Task: estimate the PBE result for C_N (next to 5 Hf and 1 Zr) in tetragonal Hf3ZrN4 [I4/mmm, No. 139] (x_C = 25%).
Answer: density of states within about 0.4 eV of the Fermi level 0.264 states/eV per atom

Q: What does PBE give for Ru substituting for Co in Co [Fm-3m] (6.25% Ru)?
A: The density of states within about 0.4 eV of the Fermi level is 1.213 states/eV per atom, the spin polarisation near the Fermi level is -53.70 %, the net spin moment of the cell is 26.43 μB and the largest spin moment on one atom is 1.845 μB.

Task: estimate the PBE result for tetragonal LiAgF2(110) [I-42d, No. 122] (9.2-Å-thick slab).
Answer: electron affinity 4.4 eV

Q: What does PBE+D4 give for tetragonal ZnCdO2 [P4/mmm, No. 123] (remark: doubtful)?
A: The density of states within about 0.4 eV of the Fermi level is 0.041 states/eV per atom.

Task: estimate the PBE result for As_Sn in orthorhombic Si2GeSn [Pmma, No. 51] (x_As = 25%) (remark: doubtful).
Answer: density of states within about 0.4 eV of the Fermi level 0.225 states/eV per atom

Q: What does revTPSS give for neutral V_O in cubic MgO [Fm-3m, No. 225] (O-rich limit, 54-atom supercell) (remark: doubtful: it includes the strain energy of another functional's geometry)?
A: The formation energy is 6.9 eV.

Task: estimate the PBEsol result for rhombohedral Al2PAs(11-20) [R3m, No. 160] (5.9-Å-thick slab).
Answer: surface energy 0.9 J/m²

Q: What does LDA give for monoclinic Mg2GeSiN4 [Pc, No. 7]?
A: The volume is 11 Å³ per atom.

Task: estimate the PBEsol result for Ga_Si (site 1 of 2) in trigonal SnSiC2 [P3m1, No. 156] (1 out of 8).
Answer: lattice constant a 3.325 Å, lattice constant c 11.01 Å, mean distance from the doped site to its 4 nearest neighbours 2.067 Å and change in volume per atom 0.842 %

Q: What does r2SCAN+D3(BJ) give for neutral V_S in trigonal Mo2SSe2Te [P3m1, No. 156] (supercell size: 24 atoms)?
A: The mean outward shift of the defect site's first shell of neighbours is -0.020 Å and the largest shift of a host atom is 0.062 Å.

Task: estimate the PBE+D3(BJ) result for monoclinic NbWS2Se2 [Cm, No. 8].
Answer: bulk modulus 59 GPa

Task: estimate the PBE result for a neutral Sc vacancy in zinc-blende ScN [F-43m] (32-atom cell).
Answer: largest spin moment on one atom 0.384 μB

Q: What does LDA give for monoclinic AuAlC2N4 [C2/m, No. 12]?
A: The calculated widest gap near the Fermi level is 1.936 eV and the calculated gap between filled and empty levels is 1.936 eV.

Task: estimate the PBE result for rhombohedral Mg3ZnO4(11-20) [R-3m, No. 166] (6.0-Å-thick slab) (remark: doubtful: it includes the strain energy of another functional's geometry).
Answer: surface energy 2.1 J/m²

Q: What does r2SCAN+D3(BJ) give for monoclinic In2GaAlSb4(010) [Cm, No. 8] (6.8-Å-thick slab)?
A: The electron affinity is 4.5 eV.

Q: What does PBE give for triclinic Ta5NbC2N [P1, No. 1]?
A: The density of states within about 0.4 eV of the Fermi level is 0.349 states/eV per atom and the energy of mixing from Ta5NbN3 and Ta5NbC3 in the Cm structure is -14.41 meV/atom.